Hf3ScN4 (Pm-3m, cubic), neutral missing Hf atom (VHf), 32 atoms per supercell, pure elements as reference; PBEsol (remark: doubtful); formation enthalpy: 3.34 eV
FeBaS2O8 (P-3, trigonal), neutral Cu at an interstitial site (Cu_i), 36 atoms per supercell, pure elements as reference; r²SCAN; formation enthalpy: 3.08 eV
In2Ni6N (P4/mmm, tetragonal), neutral missing Ni atom (VNi) (13-fold site), 36 atoms per supercell, pure elements as reference; r²SCAN; formation enthalpy: 0.58 eV
Mo6WTa5 (Immm, orthorhombic), neutral antisite W on the Ta sublattice (WTa) (site 3 of 3), 24 atoms per supercell, pure elements as reference; HSE06 (remark: doubtful: it includes the strain energy of another functional's geometry); formation enthalpy: 0.23 eV
BiInAu (P3m1, trigonal), neutral antisite Au on the Bi sublattice (AuBi) (next to 4 Au, 3 Bi and 3 In), 36 atoms per supercell, pure elements as reference; HSE06 (remark: doubtful: it includes the strain energy of another functional's geometry); formation enthalpy: 0.22 eV
V3SiC (Pnma, orthorhombic), neutral missing C atom (Va_C), 40 atoms per supercell, pure elements as reference; MS-B86bl (remark: doubtful: it includes the strain energy of another functional's geometry); formation enthalpy: 1.75 eV
AuV4SiC2 (P-6m2, hexagonal), neutral antisite C on the Si sublattice (C_Si), 32 atoms per supercell, pure elements as reference; MACE-MPA-0 (machine-learned potential); formation enthalpy: 2.46 eV
Ag2HgSiSe2Te2 (C2), neutral Ag interstitial, 32-atom cell, from the pure elements; PBEsol (remark: doubtful); formation enthalpy: 0.84 eV